Computed values

## tetragonal Hg2CdZnS4 [I-42m]
r²SCAN results
one-dimensional rms displacement of Hg atoms at 0 K: 0.046 Å
one-dimensional rms displacement of Cd atoms at 0 K: 0.047 Å
one-dimensional rms displacement of Zn atoms at 0 K: 0.050 Å
one-dimensional rms displacement of S atoms at 0 K: 0.053 Å